AgBi3S5 [C2/m], (11-1) surface, ending in S over BiS, from the bulk band edges by r²SCAN => ionization energy 4.91 eV
lanthanum rhodium sulfide LaRhS₃ [Pnma, No. 62], (100)-oriented surface, outermost layer half a plane of S, subsurface La, from the bulk band edges by r²SCAN => ionization energy 5.49 eV
CrY₆Ge₂S₁₄(011) surface [P1, No. 1], outermost layer S, subsurface S and Y, from the bulk band edges by HSE => ionization energy 5.17 eV
spinel Fe₂MnO₄(110) surface, outermost layer half a plane of Fe, subsurface O, from the bulk band edges by r2SCAN+U => ionization energy 5.62 eV
yavapaiite-type BaGeP₂O₈(112̄) surface, outermost layer O, subsurface O and 2 O, from the bulk band edges by HSE => ionization energy 8.93 eV
yttrium bismuth oxide Y₂Bi₂O₇ [P2₁, No. 4], (101̄)-oriented surface, outermost layer O, subsurface Bi, from the bulk band edges by HSE => ionization energy 5.71 eV
Zn2SnSiAs4 [I-42m], (101) surface, ending in Sn over As, from the bulk band edges by HSE => ionization energy 4.65 eV
BaCo2(AsO4)2 [R-3], (01-15) surface, ending in O over O, from the bulk band edges by HSE => ionization energy 7.47 eV
magnesium niobium oxide Mg₃Nb₂O₈ [Cmce, No. 64], (010)-oriented surface, outermost layer half a plane of MgO₂, subsurface 2 O, from the bulk band edges by r²SCAN => ionization energy 7.70 eV
K3NdV2O8 [P21/m], (100) surface, ending in half a plane of K over O, from the bulk band edges by HSE (remark: 4f levels left out) => ionization energy 5.83 eV
strontium aluminum oxide Sr₃Al₄O₉ [P1̄, No. 2], (100)-oriented surface, outermost layer O, subsurface Sr, from the bulk band edges by HSE => ionization energy 6.20 eV
CdCu₂SiTeS₃(111) surface [Cm, No. 8], outermost layer S, subsurface Si, from the bulk band edges by HSE => ionization energy 5.60 eV
potassium chromium sulfide KCr₅S₈ [C2/m, No. 12], (010)-oriented surface, outermost layer KCr₅S₈, subsurface KCr₅S₈, from the bulk band edges by r²SCAN => ionization energy 5.37 eV
copper zinc aluminum selenide CuZn₂AlSe₄ [I4̄2m, No. 121], (001)-oriented surface, outermost layer half a plane of Zn, subsurface 2 Se, from the bulk band edges by HSE => ionization energy 5.66 eV
samarium indium sulfide Sm₃InS₆ [Pnnm, No. 58], (110)-oriented surface, outermost layer S, subsurface In (out of In₂S₂) and S, from the bulk band edges by r²SCAN (remark: 4f levels left out) => ionization energy 5.97 eV
NaH₅P₂O₈(100) surface [P2₁/c, No. 14], outermost layer H, subsurface H and O, from the bulk band edges by HSE => ionization energy 9.21 eV